Calculated properties

* Al3In2NP4 in R3m: HSE06 computed band gap 0.46 eV